First-principles data

Q: What does hybrid DFT (HSE06) give for the (101) surface plane of BaLa2Zn3 in P4/mmm (film thickness 14.3 Å) (remark: doubtful: it includes the strain energy of another functional's geometry)?
A: The surface energy σ is 0.85 J/m2.

Task: estimate the hybrid DFT (HSE06) result for the (11-20) surface plane of Mg2Pb2SnS5 in R-3m (film thickness 7.9 Å).
Answer: IP 5.34 eV